DFT results

Si(111):H (one H per top-layer Si), reaction Si-H* + InMe3 → Si-InMe2* + CH4 (ligand exchange on a hydrogen-ended surface), 1.15 nm² surface cell / transition-state theory on HSE06-D3(BJ)//r²SCAN+rVV10 (remark: not checked against measurements) / log10 of the rate of crossing the barrier in s⁻¹ (from the gas at 1 Torr, per free site, 100 °C): -8.2 / log10 of the rate of crossing the barrier in s⁻¹ (from the gas at 1 Torr, per free site, 200 °C): -6.4 / log10 of the rate of crossing the barrier in s⁻¹ (from the gas at 1 Torr, per free site, 300 °C): -5.2 / log10 of the rate of crossing the barrier in s⁻¹ (from the gas at 1 Torr, per free site, 400 °C): -4.3 / log10 of the rate constant of crossing the barrier in s⁻¹ (from the adsorbed state, 100 °C): -3.8 / log10 of the rate constant of crossing the barrier in s⁻¹ (from the adsorbed state, 200 °C): -0.6